Q: What does rev-vdW-DF2 give for B_Mo defect 1.7 Å beneath the Si-terminated hexagonal MoSi2(10-11) surface (B relaxes off the site) (remark: this method missed its lab check on pure metals)?
A: The substitution energy E_sub with BH3 gas minus 3/2 H2 as the B reservoir and solid Mo as the Mo reservoir is 1.53 eV.

Q: What does r²SCAN+rVV10 give for the S monovacancy in 2% biaxially tensile-strained freestanding single-layer 2H-WS2?
A: The thermodynamically stable charge state with the Fermi level at mid-gap is 0.00 e.

Q: What does scalar-relativistic PBE0 give for the Y–Bi pair (neutral atoms, isolated) (lowest electronic state found, relative to the separate atoms) (remark: not checked against measurements; lacks spin-orbit coupling, which matters here)?
A: The interaction energy at a separation of 1.1 Å is 196.9 eV, the interaction energy at a separation of 1.2 Å is 133.3 eV, the interaction energy at a separation of 1.3 Å is 91.57 eV, the interaction energy at a separation of 1.4 Å is 63.10 eV, the interaction energy at a separation of 1.5 Å is 43.40 eV and the interaction energy at a separation of 1.6 Å is 29.84 eV.

Task: estimate the ωB97M-V//ωB97X-D3(BJ) result for the metathesis reaction HfCl4 + AlH(CH3)2 → HfHCl3 + Al(CH3)2Cl in the gas phase (remark: not checked against measurements).
Answer: enthalpy change from reactants to products at 298 K 22.5 kJ/mol, Gibbs free energy of reaction at 100 °C and 1 bar 17.2 kJ/mol, Gibbs free energy of reaction at 200 °C and 1 bar 15.6 kJ/mol, Gibbs free energy of reaction at 300 °C and 1 bar 14.0 kJ/mol and Gibbs free energy of reaction at 400 °C and 1 bar 12.4 kJ/mol

Q: What does transition-state theory on r²SCAN+rVV10 give for the reaction [C4H7O]* + HfCp2Me2 → Me* + [C4H7O]Hf(C5H5)2Me* (HfCp2Me2 = bis(cyclopentadienyl)dimethylhafnium) at a full inhibitor layer of butanal (bound by butanal → C4H7O* + ½ H2; 4.0 per nm²), less one molecule per cell, on bare W(110) (1.48 nm² cell, gas at 10 Pa) (remark: not checked against measurements; with estimated vibrations)?
A: The log10 of the first-order pre-exponential factor for reaction of the adsorbed species in s⁻¹ at 250 °C is 10.6 and the base-10 logarithm of the unimolecular rate constant from the adsorbed state in s⁻¹ at 250 °C is 1.4.

Q: What does ωB97M-V//PBE0-D3(BJ) give for the gas-phase reaction SiMe(OMe)3 + HF → SiMeF(OMe)2 + MeOH (remark: not checked against measurements; the barrier from the reactants' complex may be much higher)?
A: The HTS − ΣH(separated reactants) at 298 K, one step is 48.1 kJ/mol, the Gibbs free energy of activation at 298 K and 1 bar (one step, relative to separated reactants) is 97 kJ/mol, the Gibbs free energy of activation at 500 K and 1 bar (one step, relative to separated reactants) is 129 kJ/mol and the Gibbs free energy of activation at 700 K and 1 bar (one step, relative to separated reactants) is 161 kJ/mol.

Task: estimate the r²SCAN+rVV10 result for wurtzite Al0.75Sc0.25N with Ga on 16.7% of the cation sites ((0001) film at +3% biaxial strain, one quasi-random Al28Sc12Ga8N48 cell, uniform polarization reversal through the layered hexagonal structure).
Answer: transition-state volume per cation 21.12 Å³, saddle-point c/a ratio 1.327 and theoretical energy band gap (at the transition state) 2.21 eV

Task: estimate the r²SCAN + Boltzmann transport result for B2 ReTi (remark: this method missed its lab check).
Answer: electron-phonon resistivity ρe-ph at T = 295 K 6.56 micro-ohm cm, electron-phonon resistivity ρe-ph at T = 373 K 8.49 micro-ohm cm and electron-phonon resistivity ρe-ph at T = 673 K 15.8 micro-ohm cm

Q: What does r²SCAN-D4//ωB97X-D3(BJ) give for the gas-phase dissociation RhCp(NCMe) → Rh(NCMe) + Cp (NCMe: acetonitrile) (remark: not checked against measurements)?
A: The bond dissociation energy (BDE) at 0 K is 3.14 eV.

Q: What does ωB97M-V//ωB97X-D3(BJ) give for gaseous MnMe(CO)2 (name: dicarbonyl(methyl)manganese)?
A: The E(cation, optimized) − E(cation, neutral geometry) is -0.57 eV.

Q: What does HSE06 on r²SCAN+rVV10 geometries give for zinc-blende-type AlN alloyed with Zn and W at cation fractions of 6.25% and 2.08%, respectively (stress-free, one quasi-random Al44Zn3WN48 cell) (remark: not checked against measurements)?
A: The energy above the wurtzite phase is 33.7 meV per formula unit.

Task: estimate the r²SCAN on HSE06 geometries result for Ge on Si's site next to a vacancy of C in 4H-SiC (P63mc) (4H polytype, charge -1, spin 1/2, on the hexagonal site of C and the hexagonal site of Si, about C1 symmetry, nucleus: C with 4 Si at 1.87 to 1.91 Å, 4.74 Å from the atom with the most spin) (remark: in a test radical the isotropic part was over 25% off the all-electron value).
Answer: isotropic HFCC for ¹³C 26.6 MHz and b(¹³C) (where A∥ = a + 2b) 4.07 MHz

Task: estimate the DFT (r2SCAN) result for wurtzite Al0.67Sc0.33N containing 8.33 at.% yttrium relative to total cations ((0001) film at -2% biaxial strain, one quasi-random Al28Sc16Y4N48 cell, single domain) (remark: not checked against measurements).
Answer: elastic stiffness C11 288 GPa, elastic stiffness C12 155 GPa, elastic stiffness C13 129 GPa, elastic stiffness C33 239 GPa and elastic stiffness C44 80 GPa

Task: estimate the rev-vdW-DF2 result for C_Co in CoSi(100) (Co/Si-terminated, site depth 3.0 Å) (C relaxes off the site) (remark: this method missed its lab check on pure metals; the clean slab may be magnetic; metastable, as the impurity lies lower away from the site).
Answer: substitutional defect formation energy E_f (μ_C from gas-phase CH4 minus 2 H2, μ_Co from the ferromagnetic elemental solid) 4.48 eV

Q: What does LAK on r²SCAN geometries give for an O atom (bonded to 1 In and 1 Ga; to 1 In and 2 Ga without the defect; 2.62 Å from the defect) at an O vacancy (charge +2; the missing O was bonded to 2 In and 1 Ga; nearest metals In at 2.6 Å, In at 2.6 Å, Zn at 2.8 Å, In at 2.9 Å and Ga at 3.1 Å) in amorphous InGaZnO4 cooled from the melt at 270 K/ps (remark: such values missed their lab check; a learned potential made the glass)?
A: The C_Q(¹⁷O) is 4.28 MHz.

Task: estimate the r²SCAN-D4/SMD//B3LYP-D4 with no outer waters and a literature proton hydration energy result for the aqueous equilibrium [AsCl2(OH)] + Cl⁻ + H⁺ ⇌ [AsCl3] + H2O (remark: not checked against measurements, and ωB97M-V/SMD's mean absolute error on binding constants is 8.1 log units).
Answer: common logarithm of the reaction equilibrium constant at 25 °C 1.9

Q: What does rev-vdW-DF2 give for the solid [Ga(acac)3] complex (molecular crystal, space group P21/c, 4 formula units per primitive cell, hypothetical packing copied from the Al analogue) (remark: this method missed its lab check on differences between like compounds)?
A: The zero-point energy change on sublimation is -6.5 kJ/mol.

Q: What does r²SCAN+rVV10 give for hydroxylated monoclinic HfO2(001), with 7.6 bridging OH per nm², after adsorbing 1.9 HF per nm² (1.05 nm² cell)?
A: The average Bader charge on added F atoms coordinated to 1 Hf is -0.77 e and the mean F-Hf bond length for added F bonded to 1 Hf is 1.993 Å.

Q: What does PBE0-D3(BJ)/SMD//B3LYP-D4 with no outer waters give for the aqueous-phase ligand exchange equilibrium [In(NH2OH)2(H2O)4]³⁺ + NH2OH ⇄ [In(NH2OH)3(H2O)3]³⁺ + H2O (ligand, in any protonation state: hydroxylamine) (remark: the same calculation in ωB97M-V/SMD missed its lab check; the method's mean absolute error on like measurements is 8.8 log units)?
A: The log10 of the stability constant at 25 °C is 3.8.

Task: estimate the r²SCAN+rVV10 result for a free-standing (110) film of 10 cation layers cut from zinc blende (F-43m) AlN (indexed on a 4.4 × 4.4 × 4.4 Å cell, 2×2 cell, with 3 HF taken up on each face per 54 Å² cell) (remark: not checked against measurements).
Answer: E_surf (mean of both faces, relative to the crystal and free HF at 0 K) -0.36 J/m2, energy above the bulk hexagonal wurtzite phase (P63mc) plus free HF at 0 K -13.1 meV per cation, energy of the crystal that it was cut from relative to the bulk wurtzite (P63mc) phase 47.6 meV per cation and [E(slab + n HF) − E(bare slab) − n E(HF)]/n -3.483 eV

Task: estimate the DFT (r2SCAN) result for an O atom (bonded to 1 Ga and 3 Zn; 3.84 Å from the defect) at an O vacancy (charge +2; the missing O was bonded to 2 In and 2 Zn; nearest metals Zn at 2.4 Å, In at 2.4 Å, In at 2.4 Å, Zn at 2.9 Å and Zn at 3.4 Å) in amorphous phase of In-Ga-Zn-O with 1:1:4 cation stoichiometry (remark: not checked against measurements; a learned potential made the glass; without the cell's charged background, about 0.2 eV higher per unit of positive charge; with the core hole its sign may differ).
Answer: initial-state O 1s core-level binding energy shift relative to the O average in the defect-free film -0.11 eV and change in the atom's initial-state O 1s binding energy on introducing the defect -0.12 eV

Q: What does r²SCAN + a Boltzmann size-effect model give for φ-AgIn2 (I4/mcm) ((001) top surface, current along [100], single crystal with fully diffuse surfaces) (remark: not checked against measurements; its bulk resistivity comes from a calculation that missed its lab check)?
A: The 295 K resistivity of a square nanowire, 5 nm × 5 nm cross-section is 35.1 micro-ohm cm, the 295 K resistivity of a square nanowire, 10 nm × 10 nm cross-section is 23.5 micro-ohm cm and the 295 K resistivity of a square nanowire, 20 nm × 20 nm cross-section is 17.8 micro-ohm cm.

Task: estimate the optB88-vdW//r²SCAN+rVV10 result for the reaction Ru(C6H6)(chd) → Ru(chd)* + C6H6* (Ru(C6H6)(chd) = (benzene)(1,3-cyclohexadiene)ruthenium) on clean (0001) surface of ruthenium (1.01 nm² cell) (remark: r2SCAN+rVV10 missed its lab check on barriers; a higher saddle may lie on the way; crowded by its periodic images; the saddle covers only part of the step).
Answer: apparent barrier (transition state vs. separated reactants) -2.39 eV

Q: What does DFT-PBEsol give for oxygen-deficient tetragonal Hf0.5Zr0.5O2 (P42/nmc), 1.56% of O sites vacant with no charge compensation (stress-free, one quasi-random Hf16Zr16O63 cell) (remark: the same calculation in r2SCAN+rVV10 missed its lab check; functionals disagree widely)?
A: The orientationally averaged static dielectric constant, clamped cell is 65.3, the smallest principal component of the clamped static dielectric tensor is 19.0, the intermediate principal static dielectric constant at constant strain is 87.1 and the largest principal static dielectric constant at fixed strain is 89.7.

Task: estimate the ωB97X-D3(BJ) result for gaseous Rh(MeCp)(cod)⁻ (doublet, anion of: (1,5-cyclooctadiene)(methylcyclopentadienyl)rhodium) (remark: the ion is at best metastable).
Answer: zero-point energy 7.916 eV

Task: estimate the DFT-PBEsol result for (Al, Ta) co-doped rutile TiO2 with 1 Al and 1 Ta on Ti sites in 8 formula units (lowest arrangement found, (101) film clamped to the lattice of MoO2, space group P1, the ideal rutile cell's axes) (remark: the same calculation in PBEsol on the r2SCAN+rVV10 structure missed its lab check; for one orientation of the dopants).
Answer: electronic dielectric constant along a 5.71, ε∞ (E ∥ b) 5.90 and ε∞ (E ∥ c) 7.24

Task: estimate the HSE06-D3(BJ)//r²SCAN+rVV10 result for the reaction Al* + SiF4(g) → [1 Si in Al's place, with 1 F adsorbed]* + AlF3(g) at a top Al atom (originally bonded to 3 O) on uncovered amorphous Al2O3 surface (1.11 nm² cell) (remark: not checked against measurements; one patch of a glass that a learned potential made).
Answer: reaction energy of the conversion -0.40 eV

Q: What does r²SCAN-D4//ωB97X-D3(BJ) give for the SiCl3⁻ + CF3 channel of dissociative attachment to Si(CF3)Cl3 in the gas phase (remark: not checked against measurements)?
A: The thermochemical threshold Eth(0 K) is 0.60 eV.

Task: estimate the DFT-PBEsol result for Dy-doped anatase TiO2 with 2 Dy substituting for Ti and 1 oxygen vacancy per 8 formula units (lowest arrangement found, stress-free, space group P1, the ideal anatase cell's axes a ≤ b) (remark: not checked against measurements; the anatase cell is probably only metastable; the anatase cell is partly reconstructed).
Answer: cell length a 3.644 Å, b 3.850 Å, c 10.527 Å, volume per formula unit 36.70 Å³ and largest deviation of α, β or γ from 90° 5.5 deg

Task: estimate the DFT (r2SCAN) result for a Ga atom (bonded to 5 O; to 4 O without the defect; 3.82 Å from the defect) at an O vacancy holding one H (charge -1; as H on metal; the missing O was bonded to 1 In and 2 Ga; nearest metals Ga at 1.4 Å, In at 1.9 Å, Ga at 2.1 Å, In at 3.4 Å and Ga at 3.5 Å) in amorphous In-Ga-Zn oxide (In:Ga:Zn = 1:4:1) (remark: such values missed their lab check; a learned potential made the glass; metals trap two of the electrons, and in HSE06 such forms are almost never as stable as charge +1; the sign means little, as η is near 1).
Answer: C_Q (e²qQ/h) of ⁷¹Ga -10.6 MHz and quadrupolar asymmetry parameter ηQ 0.98

Task: estimate the r²SCAN-D4//ωB97X-D3(BJ) result for the gas-phase dissociative electron attachment e⁻ + Sn(OH)3 → Sn(OH)2 + OH⁻ (remark: not checked against measurements).
Answer: thermochemical threshold Eth(0 K) 0.26 eV

Task: estimate the HSE06//r²SCAN+rVV10 result for initially bare anatase TiO2(101), after adsorbing 1.7 HBr per nm² (1.16 nm² cell).
Answer: ΔE_vac vs. the unmodified surface (referenced to the potential deep in the slab) 0.62 eV